gaseous SeCl(SMe)⁺ (doublet, cation of: chloro(methanethiolato)selenium) was studied in ωB97X-D3(BJ), where its Hirshfeld atomic charge of Se equals 0.44 e, its Hirshfeld atomic charge of Cl equals 0.11 e, its Hirshfeld charge on the methanethiolato ligand equals 0.45 e, its Hirshfeld spin density on Se equals 0.49, its Hirshfeld spin density on Cl equals 0.08 and its Hirshfeld spin population on the methanethiolato ligand equals 0.44.
Within ωB97X-D3(BJ), gaseous SeH(NCO)⁻ (doublet, anion of: hydrido(isocyanato)selenium) is found to have a Hirshfeld atomic charge of Se of -0.28 e, a Hirshfeld atomic charge of H of 0.01 e, a Hirshfeld charge on the isocyanato ligand of -0.73 e, a Hirshfeld spin density on Se of 0.73, a Hirshfeld spin density on H of 0.01 and a Hirshfeld spin population on the isocyanato ligand of 0.26.